DFT results

At the rev-vdW-DF2 level, an ordered monolayer of the carboxylic acid C9H18O2 (R-COOH → RCOO* + H*, R = octyl, H* on a surface anion) on bare (10-10)-oriented AlN surface (3.24 × 10¹⁴ molecules/cm², 1 per cell) (remark: this kind of calculation missed its lab check; such tilts were far too large) shows a tilt angle of the tails relative to the surface normal of 53 °.